Computed values

Compound; Symmetry; Case; Method; Result; measured
cubic Fe₅Co₃; Im3̄m; +1.6% equibiaxial strain in (001), other strain components zero; DFT (PBEsol); "density of states within about 0.2 eV of the Fermi energy 0.461 states/eV per atom; spin polarization around the Fermi energy -31.15 %; largest single-site spin moment (m_max) 2.683 Bohr magnetons; ΔE vs. the undeformed cell 7.980 meV/atom; mean biaxial stress (tension positive) 7.425 GPa"; -
CoPt2Ni9; P4/mmm; -; WC; "density of states within about 0.4 eV of the Fermi energy 1.414 states/eV per atom; spin polarization around the Fermi energy -59.53 %; largest single-site spin moment (m_max) 1.797 Bohr magnetons"; -
ilmenite-type zinc metatitanate; R3̄; -; DFT (LDA); static dielectric constant 24.4; static permittivity 19 (ilmenite, ceramic, microwave, 10 GHz)
rhombohedral SbNi₂AlO₆; R3; biaxial ε∥ = +1%, (0001) plane; DFT (PBE); "cell parameter a 5.147 Å; c lattice constant 13.55 Å; mass density 5.804 g/cc; mean nearest-neighbor separation 1.979 Å; shortest O–X distance (X in the first shell) 1.909 Å; longest O–neighbour distance in the first coordination sphere 2.120 Å"; -